Computed values

Calculations on interstitial lithium diffusion in Nb [Im-3m] with PBEsol on r²SCAN geometries (remark: not checked against measurements) yield a formation energy of the highest transition state for Li migration, referenced to bulk Li of 3.59 eV.
With optB86b-vdW on r²SCAN geometries, we obtain for interstitial vanadium diffusion in Mo2N [I4_1/amd] (remark: not checked against measurements; the host's order may not be its lowest; the perfect host can distort, which makes this less sure) a formation energy of the highest transition state for V migration, referenced to bulk V of 4.57 eV.